Computed values

Crystal; System; Theory; Remark; Mean Bader charge of the Si bonded to it (before the kick) [e]
(100) silicon substrate, originally bare with buckled dimers in a p(2×2) pattern, that has taken up 3.4 × 10¹⁴ HCl/cm²; recoil ejection of Cl from the surface, outward normal impulse on an outermost chlorine atom bound to 1 surface silicon atom, 1.18 nm² simulation cell at 0 K; r2SCAN meta-GGA; Bader's method divides the host's own bonds unreliably; 0.63